Task: estimate the B2GP-PLYP-D3(BJ)//ωB97X-D3(BJ) result for the gas-phase dissociative electron attachment e⁻ + MnCp(CO)2(PH3) → Mn(CO)2(PH3)⁻ + Cp (remark: not checked against measurements; the double hybrid and the other functionals disagree).
Answer: thermochemical threshold at 0 K 5.67 eV

Q: What does PBE0-D3(BJ)//ωB97X-D3(BJ) give for the gas-phase dissociative electron attachment e⁻ + Nb(O)Et3 → NbEt3⁻ (rearranged) + O (remark: not checked against measurements)?
A: The thermochemical threshold at 0 K is 7.12 eV.

Task: estimate the r²SCAN-D4//ωB97X-D3(BJ) result for the gas-phase ion-pair formation e⁻ + Sb(tBu)Cl2 → SbCl2⁻ + tBu⁺ + e⁻ (remark: not checked against measurements; a ground state's spin is unsure).
Answer: thermochemical threshold at 0 K 7.01 eV

Task: estimate the B2GP-PLYP-D3(BJ)//ωB97X-D3(BJ) result for the gas-phase dissociative electron attachment e⁻ + Hf(NiPr2)(OMe)3 → Hf(NiPr2)(OMe)2 + OCH3⁻ (remark: not checked against measurements).
Answer: thermochemical threshold at 0 K 3.73 eV

Q: What does r²SCAN-D4//ωB97X-D3(BJ) give for the gas-phase dissociative ionization e⁻ + LaCp2(SiH3) → LaCp(SiH3) + Cp⁺ + 2 e⁻ (remark: not checked against measurements)?
A: The thermochemical threshold at 0 K is 12.37 eV.

Task: estimate the ωB97M-V//ωB97X-D3(BJ) result for gas-phase DEA to SiF3(hmds) forming SiF3 + hmds⁻ (hmds: bis(trimethylsilyl)amido) (remark: not checked against measurements).
Answer: thermochemical threshold at 0 K 2.85 eV

Task: estimate the B2GP-PLYP-D3(BJ)//ωB97X-D3(BJ) result for the gas-phase dissociative ionization e⁻ + NbF5(NMe3) → NbF5 + NMe3⁺ + 2 e⁻ (remark: not checked against measurements).
Answer: thermochemical threshold at 0 K 9.10 eV

Task: estimate the CCSD(T)//ωB97X-D3(BJ) result for the gas-phase dissociative ionization e⁻ + Hnacnac → CH3NC(CH3)CHCCH3⁺ (rearranged) + NHMe + 2 e⁻ (parent molecule: N,N'-dimethyl-2,4-pentanediimine (enamine)).
Answer: thermochemical threshold at 0 K 9.58 eV